At the PBEsol + Boltzmann transport with a constant relaxation time level, rammelsbergite (nickel diarsenide) (Pnnm) (DFT-r2SCAN optimised structure, c<sub>0</sub> < a<sub>0</sub> < b<sub>0</sub>) (remark: the same calculation in r2SCAN missed its lab check on Hall coefficients for a constant mean free path; the mean Hall coefficient's sign depends on the scattering that is assumed) shows a normal Hall coefficient at 295 K (low field along a, negative for n-type conduction) of 2.45 ×10⁻¹⁰ m³/C, an ordinary low-field Hall coefficient R<sub>H</sub> for B ∥ b at 295 K (negative for electrons) of 1.43 ×10⁻¹⁰ m³/C, an ordinary weak-field Hall coefficient at 295 K with the field along the c axis (negative for electron-like carriers) of -1.42 ×10⁻¹⁰ m³/C and an ordinary R<sub>H</sub> at 295 K (low-field limit, directional average, negative if electron-like) of 0.819 ×10⁻¹⁰ m³/C. At the r2SCAN + Boltzmann transport with a constant mean free path level, In<sub>2</sub>PdCa (Cmcm) (r2SCAN-relaxed structure, a < c < b) (remark: this method missed its lab check; a component's sign depends on the scattering that is assumed; the bands' parts of the mean Hall coefficient nearly cancel, so unequal scattering could change even its sign) shows a normal Hall coefficient at 295 K (low field along a, negative for n-type conduction) of -0.636 ×10⁻¹⁰ m³/C, an ordinary low-field Hall coefficient R<sub>H</sub> for B ∥ b at 295 K (negative for electrons) of 4.17 ×10⁻¹⁰ m³/C, an ordinary weak-field Hall coefficient at 295 K with the field along the c axis (negative for electron-like carriers) of -1.05 ×10⁻¹⁰ m³/C and an ordinary R<sub>H</sub> at 295 K (low-field limit, directional average, negative if electron-like) of 0.827 ×10⁻¹⁰ m³/C.